| Formula | Symmetry | Method | Compression modulus [GPa] |
|---|---|---|---|
| trirutile FeTa2O6 | - | r2SCAN | 206 |
| ordered Hf0.5Ti0.5N | R-3m, rhombohedral | r2SCAN | 274 |
| Mn2V3O8 | C2/m, monoclinic | r²SCAN+U | 149 |
| SrTeS3 | Pna21 | r2SCAN | 28 |